Computed values

| crystal | space group | theory | result |
|---|---|---|---|
| Ru2NbGe | I4/mmm | DFT-r2SCAN | magnetic moment 0.00 Bohr magnetons per atom |
| MnCo4Ga3 | Pmmm | DFT-r2SCAN | spin polarization of the current (negative for minority spin) 25 %; lowest intraband plasma frequency over all polarization directions 2.32 eV; max. eigenvalue of the ωp tensor 3.94 eV; ρλ figure of merit 18.1 10⁻¹⁶ Ω m²; ρ × λ (best axis) 13.3 10⁻¹⁶ Ω m²; product of bulk resistivity and mean free path along the least favourable axis 42.4 10⁻¹⁶ Ω m² |